Simulation summary

Calculations on MnPt6Al5 in #12 with r²SCAN yield a log moment slope with log volume of 0.34 and a hydrostatic bulk modulus of 194 GPa.
With r²SCAN, we obtain for CrNb2Te4 in #12 a log moment slope with log volume of 0.64 and a hydrostatic bulk modulus of 62.8 GPa.
Calculations on W2Co3Si in #194 with r²SCAN yield a log moment slope with log volume of 6.40 and a hydrostatic bulk modulus of 311 GPa.
Calculations on Y2Mg7 in #166 with r²SCAN yield a log moment slope with log volume of 1.29 and a hydrostatic bulk modulus of 42.1 GPa.